compound & symmetry & system & functional & remark & result \\
\hline
the aqueous cleavage of the Ge-Ge bond of GeH(GeH3)2-GeH3 (a cluster model of germanium) by NH2O⁻ & - & 3 further explicit waters, etchant at 1 mol/L, direct path with no adduct & r2SCAN-D4/SMD//B3LYP-D4 & this method missed its lab check & Gibbs free energy of association of the separated reactants into the reactant complex at 25 °C 24.7 kJ mol⁻¹; G(intermediate) − G(separated reactants) at 25 °C (bond broken, new group on the center) 85.6 kJ mol⁻¹; TS2 free energy referenced to the free reactants (H-transfer step, T = 25 °C) 118.2 kJ mol⁻¹; ΔG_PC relative to isolated reactants (T = 25 °C) 49.3 kJ mol⁻¹ \\
disilicon dinitride oxide (Si₂N₂O) & Cmc2₁ & Si-site Sb, net spin 0 μB at charge -1 and 1 μB at charge -2 & DD-r2SCAN & one charge is never the lowest (negative U); the same atoms are lower as another defect & mass-weighted lattice relaxation ΔQ between the -1 and -2 charge states 4.86 amu^½ Å; maximum atomic displacement between charge states -1 and -2 0.57 Å \\
c-silicon & - & pair made of Se on a lattice site and Pt on a lattice site, charge +2, atom: Se with 3 Si at 2.44 to 2.46 Å and 1 Pt at 2.52 Å, part of the defect & PBEsol ΔSCF on r2SCAN geometries & such values missed their lab check, which had only other elements; one k-point can split like atoms by about 0.3 eV; less sure, as charge may have moved towards the hole & Se 3d core-level shift with respect to Se_Si in the 0 charge state 0.86 eV \\
monoclinic gallium oxide & - & pair made of an O vacancy defect and Ga-site Ca, on the Ga site with 4 O neighbours at a mean 1.84 Å and the O site with 3 Ga neighbours at a mean 1.91 Å, net spin 1 μB at charge +2 and 0 μB at charge +1, in a metastable form at charge +1 & r2SCAN + one-dimensional multiphonon theory with HSE06 coupling & one charge would lose its carrier to a band; other routes probably dominate; such values missed their lab check badly, and real capture can be far faster & electron capture cross section by direct multiphonon emission at 300 K for the defect in charge state +2 6.8e-23 cm² \\
gas-phase protolysis MgCp2 + HI → MgCpI + CpH & - & - & PBE0-D3(BJ)//ωB97X-D3(BJ) & - & ΔH_r(T = 298 K) -51.1 kJ mol⁻¹ \\
zinc-blende silicon carbide & - & C-site vanadium, charge +1, 2 unpaired electrons, V relaxed off the site, like an interstitial beside a vacancy, no free-carrier scattering & HSE06 (partly with r2SCAN force constants) + T-matrix and Boltzmann transport & the same calculation in r2SCAN missed its lab check on dopants that give free carriers; the defect's scattering is probably a little low; leaves out scattering by the defect's spin or reorientation; may not be converged in the phonon mesh & defect concentration at which κ_latt(300 K) is 10% below its defect-free value 1.6e+18 cm^-3; defect concentration at which κ_latt(300 K) is 50% below its defect-free value 2.6e+19 cm^-3 \\
bare bixbyite In2O3(111) & - & F atom (bonded to 3 In of the surface) of reacted ClF3 (split into ClF2 (on In and O) and F (on In)), coverage 0.56 per nm² & PBEsol ΔSCF on r2SCAN+rVV10 geometries & its lab check passed, but had no case like this; other products may be lower & F 1s binding energy (referenced to the vacuum level of the adsorbate-free surface, calibrated to one measured line) 689.57 eV \\
aluminum nitride (AlN) & P6₃mc & ordered alloy formed by replacing 1 out of every 4 Al atoms with B, wurtzite structure, neutral Al3BN4 cell of symmetry Cm, B fills whole (0001) planes, in shear on (10-10) along [-12-10], other stresses relaxed & r²SCAN & the cell distorts with no load, and only one orientation of that was followed; B has broken a bond, so the cell is no longer wurtzite & true shear stress at a shear strain of 1.4% 1.34 GPa; true shear stress at a shear strain of 3.5% 3.30 GPa; true shear stress at a shear strain of 7% 6.34 GPa; true shear stress at a shear strain of 10.5% 8.92 GPa; true shear stress at a shear strain of 14% 10.9 GPa; true shear stress at a shear strain of 17.5% 12.1 GPa \\
the transition state of the gas-phase abstraction B(CH3)3 + NH2 → B(CH2)(CH3)2 + NH3 & - & doublet path & ωB97X-D3(BJ) & - & r(C–H) for the bond being broken 1.28 Å; Mayer bond order of the scissile carbon–hydrogen bond 0.60; r_N–H (forming bond) 1.34 Å; Mayer bond order of the forming N-H bond 0.45 \\
gas-phase electron-attachment dissociation of TiCl₃[N(SiMe3)2] into TiCl₃ + [N(SiMe3)2]⁻ & - & hmds: bis(trimethylsilyl)amido & B2GP-PLYP-D3(BJ)//ωB97X-D3(BJ) & not checked against measurements & thermodynamic threshold energy at 0 K 1.55 eV \\
homogeneous gas-phase protolytic reaction between Ni(CH₂CHCH₂)₂ and CH₃SH producing Ni(CH₂CHCH₂)(CH₃S) and CH₃CHCH₂ & - & - & ωB97M-V//ωB97X-D3(BJ) & - & Eckart tunneling correction factor for the highest transition state at 100 °C 2.2; Eckart tunneling correction factor for the highest transition state at 200 °C 1.7; Eckart tunneling correction factor for the highest transition state at 300 °C 1.4; Eckart tunneling correction factor for the highest transition state at 400 °C 1.3 \\
reaction Ni(CH₂CHCH₂)₂(g) + 4 SiH₂I₂(g) → NiSi₂(s) + 2 SiI₄(g) + 2 CH₃CHCH₂(g) + 3 H₂(g) & - & - & ωB97M-V with measured sublimation enthalpies and rev-vdW-DF2's formation energy of the solid & this method missed its lab check & enthalpy change of the reaction at 298 K -3.53 eV \\